Within GGA-PBEsol, monoclinic ordered FrNa0.5Li1.5P (space group Pm, No. 6) is found to have an average distance d_avg from Na to the 6 nearest atoms of 2.773 angstrom and an average distance d_avg from Li to the 6 nearest atoms of 2.634 angstrom.

Within r²SCAN, orthorhombic Na2LiBiO4 (space group Fmmm, No. 69) is found to have an average distance d_avg from Na to the 6 nearest atoms of 2.381 angstrom.